Calculated properties

According to r2SCAN+rVV10 with HSE06 band edges, Ga₂Se₃(010) covered by Li₂S(110) has a valence band lineup (Li₂S measured from Ga₂Se₃) of -0.960 eV and a conduction band lineup (Li₂S measured from Ga₂Se₃) of 1.31 eV.

According to r2SCAN+rVV10 with HSE06 band edges, Fm-3m HfO2(110) on P2/c NiWO4(120) has a valence band lineup (HfO₂ measured from NiWO₄) of 0.547 eV and a conduction band lineup (HfO₂ measured from NiWO₄) of 2.09 eV.

According to r2SCAN+rVV10 with HSE06 band edges, Bi₂Te₂Se(0001) covered by PbF₂(111) has a valence band lineup (PbF₂ measured from Bi₂Te₂Se) of -1.88 eV and a conduction band lineup (PbF₂ measured from Bi₂Te₂Se) of 3.25 eV.

According to r2SCAN+rVV10 with HSE06 band edges, PbTi₃O₇(100) covered by KF(100) has a valence band lineup (KF measured from PbTi₃O₇) of -3.34 eV and a conduction band lineup (KF measured from PbTi₃O₇) of 1.77 eV.

At the r2SCAN+rVV10 with HSE06 band edges level, C2/c CaGa4O7(110) on R-3m RbLaO2(10-14) shows a valence band lineup (CaGa₄O₇ measured from RbLaO₂) of -1.18 eV and a conduction band lineup (CaGa₄O₇ measured from RbLaO₂) of -1.44 eV.

According to r2SCAN+rVV10 with HSE06 band edges, CdTe(111)B covered by MgO₂H₂(0001), lattice match 2 has a valence band lineup (MgO₂H₂ measured from CdTe) of -2.97 eV and a conduction band lineup (MgO₂H₂ measured from CdTe) of 2.28 eV.

At the r2SCAN+rVV10 with HSE06 band edges level, C2221 BaNb2O6(010) on I4/mcm AgAuF4(110) shows a valence band lineup (BaNb₂O₆ measured from AgAuF₄) of -0.244 eV and a conduction band lineup (BaNb₂O₆ measured from AgAuF₄) of 1.80 eV.

According to r2SCAN+rVV10 with HSE06 band edges, cubic CsPbBr₃(110) covered by cubic HfO₂(110) has a valence band lineup (HfO₂ measured from CsPbBr₃) of -2.43 eV and a conduction band lineup (HfO₂ measured from CsPbBr₃) of 1.98 eV.

At the r2SCAN+rVV10 with HSE06 band edges level, I-42d SiO2(100) on C2/c Bi2Ti4O11(100) shows a valence band lineup (SiO₂ measured from Bi₂Ti₄O₁₁) of -1.92 eV and a conduction band lineup (SiO₂ measured from Bi₂Ti₄O₁₁) of 2.35 eV.

At the r2SCAN+rVV10 with HSE06 band edges level, Ba₃V₂O₈(011̄2) covered by ZnSe(110) shows a valence band lineup (ZnSe measured from Ba₃V₂O₈) of 2.64 eV and a conduction band lineup (ZnSe measured from Ba₃V₂O₈) of -0.362 eV.

According to r2SCAN+rVV10 with HSE06 band edges, trigonal GeO₂(101̄0) covered by ferroelectric orthorhombic HfO₂(210) has a valence band lineup (HfO₂ measured from GeO₂) of 0.704 eV and a conduction band lineup (HfO₂ measured from GeO₂) of 1.31 eV.

At the r2SCAN+rVV10 with HSE06 band edges level, Fm-3m CaS(100) on I-42d ZnGeAs2(100) shows a valence band lineup (CaS measured from ZnGeAs₂) of -1.89 eV and a conduction band lineup (CaS measured from ZnGeAs₂) of 0.480 eV.

According to r2SCAN+rVV10 with HSE06 band edges, Fm-3m MgO(100) on I4/mmm Ba2ZnN2(001) has a valence band lineup (MgO measured from Ba₂ZnN₂) of -2.49 eV and a conduction band lineup (MgO measured from Ba₂ZnN₂) of 3.02 eV.

According to r2SCAN+rVV10 with HSE06 band edges, CaI₂(0001) covered by Na₂S(111) has a valence band lineup (Na₂S measured from CaI₂) of 2.29 eV and a conduction band lineup (Na₂S measured from CaI₂) of 1.59 eV.

According to r2SCAN+rVV10 with HSE06 band edges, P63mc BeO(10-10) on P-3m1 CaMg2N2(10-11) has a valence band lineup (BeO measured from CaMg₂N₂) of -3.94 eV and a conduction band lineup (BeO measured from CaMg₂N₂) of 2.35 eV.

At the r2SCAN+rVV10 with HSE06 band edges level, K₃As(0001) covered by hexagonal Si₃N₄(101̄0) shows a valence band lineup (Si₃N₄ measured from K₃As) of -1.52 eV and a conduction band lineup (Si₃N₄ measured from K₃As) of 3.55 eV.

According to r2SCAN+rVV10 with HSE06 band edges, MoO₃(100) covered by TiO₂(110) (P4₂/mnm) has a valence band lineup (TiO₂ measured from MoO₃) of 1.47 eV and a conduction band lineup (TiO₂ measured from MoO₃) of 1.64 eV.

At the r2SCAN+rVV10 with HSE06 band edges level, rhombohedral Al₂O₃(011̄2) covered by hexagonal CdS(112̄0), lattice match 3 shows a valence band lineup (CdS measured from Al₂O₃) of 1.72 eV and a conduction band lineup (CdS measured from Al₂O₃) of -4.28 eV.

At the r2SCAN+rVV10 with HSE06 band edges level, MgTi₂O₅(001) covered by MgCl₂(0001) shows a valence band lineup (MgCl₂ measured from MgTi₂O₅) of -1.08 eV and a conduction band lineup (MgCl₂ measured from MgTi₂O₅) of 1.48 eV.

At the r2SCAN+rVV10 with HSE06 band edges level, Fm-3m SrO(100) on I4/mmm SrO2(001), fit 2 shows a valence band lineup (SrO measured from SrO₂) of 1.07 eV and a conduction band lineup (SrO measured from SrO₂) of 1.14 eV.

According to r2SCAN+rVV10 with HSE06 band edges, RbErS₂(101̄4) covered by SrF₂(110), lattice match 2 (remark: 4f levels left out) has a valence band lineup (SrF₂ measured from RbErS₂) of -4.76 eV and a conduction band lineup (SrF₂ measured from RbErS₂) of 1.15 eV.

At the r2SCAN+rVV10 with HSE06 band edges level, GaAs(110) covered by CuInSe₂(110) shows a valence band lineup (CuInSe₂ measured from GaAs) of -0.277 eV and a conduction band lineup (CuInSe₂ measured from GaAs) of -0.841 eV.

At the r2SCAN+rVV10 with HSE06 band edges level, F-43m CdTe(111)A on Pnma BaI2(001), fit 2 shows a valence band lineup (CdTe measured from BaI₂) of 1.13 eV and a conduction band lineup (CdTe measured from BaI₂) of -1.48 eV.

At the r2SCAN+rVV10 with HSE06 band edges level, Fm-3m MgO(100) on Fm-3m PbTe(100) shows a valence band lineup (MgO measured from PbTe) of -1.92 eV and a conduction band lineup (MgO measured from PbTe) of 4.38 eV.

According to r2SCAN+rVV10 with HSE06 band edges, MgS(100) covered by CaF₂(110) has a valence band lineup (CaF₂ measured from MgS) of -4.89 eV and a conduction band lineup (CaF₂ measured from MgS) of 0.768 eV.

According to r2SCAN+rVV10 with HSE06 band edges, P42/mnm SnO2(101) on R-3m LiRhO2(10-14) has a valence band lineup (SnO₂ measured from LiRhO₂) of -1.53 eV and a conduction band lineup (SnO₂ measured from LiRhO₂) of -2.06 eV.

At the r2SCAN+rVV10 with HSE06 band edges level, Fm-3m CaF2(110) on P42/mnm MgF2(110), fit 2 shows a valence band lineup (CaF₂ measured from MgF₂) of 0.495 eV and a conduction band lineup (CaF₂ measured from MgF₂) of 0.356 eV.

At the r2SCAN+rVV10 with HSE06 band edges level, Fm-3m Xe(100) on I-42m Cu2HgSiTe4(001) shows a valence band lineup (Xe measured from Cu₂HgSiTe₄) of -3.40 eV and a conduction band lineup (Xe measured from Cu₂HgSiTe₄) of 2.88 eV.

According to r2SCAN+rVV10 with HSE06 band edges, Sr₃V₂O₈(011̄2) covered by SrTiO₃(110) has a valence band lineup (SrTiO₃ measured from Sr₃V₂O₈) of 0.677 eV and a conduction band lineup (SrTiO₃ measured from Sr₃V₂O₈) of -1.22 eV.

At the r2SCAN+rVV10 with HSE06 band edges level, Fm-3m BaF2(111) on R-3m KPrO2(0001) (remark: 4f levels left out) shows a valence band lineup (BaF₂ measured from KPrO₂) of -6.26 eV and a conduction band lineup (BaF₂ measured from KPrO₂) of -2.44 eV.

According to r2SCAN+rVV10 with HSE06 band edges, P21/c Ag2SiS3(10-1) on I41/amd HfSiO4(100) has a valence band lineup (Ag₂SiS₃ measured from HfSiO₄) of 3.65 eV and a conduction band lineup (Ag₂SiS₃ measured from HfSiO₄) of -1.13 eV.

At the r2SCAN+rVV10 with HSE06 band edges level, KBrO₃(112̄0) covered by TiO₂(100) (P4₂/mnm) shows a valence band lineup (TiO₂ measured from KBrO₃) of 1.01 eV and a conduction band lineup (TiO₂ measured from KBrO₃) of -0.403 eV.